With DD-PBE0 on HSE06 geometries, we obtain for an iron-for-yttrium substitution (Fe_Y) in C-type yttrium oxide (charge 0, spin 5/2, on the Y site with 6 O at a mean 2.28 Å, about S6 symmetry, nucleus: Y with 6 O at 2.24 to 2.34 Å, 3.97 Å from the atom with the most spin, mean of 6 alike) (remark: hardly checked against measurements for such a metal; the isotropic part lacks core polarization) a ⁸⁹Y isotropic hyperfine coupling constant of -0.47 MHz and a ⁸⁹Y uniaxial hyperfine constant (A∥ − a_iso)/2 of -0.11 MHz.